PET-MAD-S 1.6 (machine-learned potential) gives a neutral Te_Hg center (next to 1 Se and 3 Te) in trigonal Cd₄Hg₂SeTe₅ (P3m1, trigonal) (36-atom host supercell, chemical potentials taken from the elemental phases) a formation energy of 1.75 eV.
DFT-HSE06 predicts that a neutral Ca_Sb center in monoclinic Ca₂MnSbO₆ (C2/m, monoclinic) (40-atom host supercell, chemical potentials taken from the elemental phases) (remark: not the ground state; doubtful: it includes the strain energy of another functional's geometry) has a formation energy of 1.15 eV.
r²SCAN+rVV10 gives a neutral Co_Pd center in monoclinic CoPdNi₂ (Cm, monoclinic) (36-atom host supercell, chemical potentials taken from the elemental phases) (remark: doubtful: it includes the strain energy of another functional's geometry) a formation energy of -0.11 eV.
DFT-HSE06 predicts that a neutral Hᵢ center in cubic Mn₂O₃ (supercell size: 40 atoms, chemical potential limit: O-rich) (remark: doubtful: it includes the strain energy of another functional's geometry) has a formation energy of 1.76 eV.